HSE06 gives Y3PSe2 (space group Immm) a calculated VBM–CBM gap of 0.00 eV.
HSE06 gives Li3NpS4 (space group P2/c) a calculated VBM–CBM gap of 0.99 eV.
HSE06 gives Li3Ge2Cl7 (space group Cmc2_1) a calculated VBM–CBM gap of 4.36 eV.
HSE06 predicts that Rb4PaPu3S8 (space group R-3m) has a calculated VBM–CBM gap of 0.00 eV.
r²SCAN predicts that IrAu2Zn5 (space group I4/mmm) has a calculated VBM–CBM gap of 0.00 eV.
HSE06 predicts that AgMgBr3 (space group P-31m) has a calculated VBM–CBM gap of 4.00 eV.
r²SCAN predicts that Ti6Ir2In (space group C2/m) has a calculated VBM–CBM gap of 0.00 eV.
HSE06 predicts that Eu2YbSbO6 (space group P2_1/c) has a calculated VBM–CBM gap of 0.96 eV.